Calculated properties

ordered Hf0.125Ti0.875N [Fm-3m] (600 K) was studied in r²SCAN (remark: metallic, and in good metals electrons carry most of the heat; by r2SCAN, their part is 34 W/(m K) at 300 K; the lattice part leaves out scattering by electrons, so may be too high), where its lattice thermal conductivity equals 8.6 W/(m K), its isotopically pure lattice thermal conductivity equals 8.8 W/(m K), its lattice thermal conductivity in 100 nm grains equals 5.6 W/(m K), its lattice thermal diffusivity equals 2.2 mm²/s, its isochoric heat capacity equals 3.91 MJ/(m³ K) and its heat capacity weighted anharmonic linewidth percent of frequency equals 3.2. ordered Hg0.5Zn0.5Te [R3m] (300 K) was studied in r²SCAN+rVV10, where its lattice thermal conductivity equals 1.5 W/(m K), its isotopically pure lattice thermal conductivity equals 1.5 W/(m K), its lattice thermal conductivity in 100 nm grains equals 1.1 W/(m K), its lattice thermal diffusivity equals 1.1 mm²/s, its isochoric heat capacity equals 1.29 MJ/(m³ K) and its heat capacity weighted anharmonic linewidth percent of frequency equals 5.2. CoTeSe2 [P21/m] (300 K) was studied in r²SCAN+rVV10 (remark: metallic, and in good metals electrons carry most of the heat; the lattice part leaves out scattering by electrons, so may be too high), where its lattice thermal conductivity (a) equals 1.3 W/(m K), its lattice thermal conductivity (b) equals 2.8 W/(m K) and its lattice thermal conductivity (c) equals 0.60 W/(m K). Within r²SCAN+rVV10, Ba3Sr2CaTe6 [C2/m] (300 K) is found to have a lattice thermal conductivity of 4.7 W/(m K), an isotopically pure lattice thermal conductivity of 4.8 W/(m K), a lattice thermal conductivity in 100 nm grains of 3.2 W/(m K), a lattice thermal diffusivity of 4.5 mm²/s, an isochoric heat capacity of 1.04 MJ/(m³ K) and a heat capacity weighted anharmonic linewidth percent of frequency of 1.1.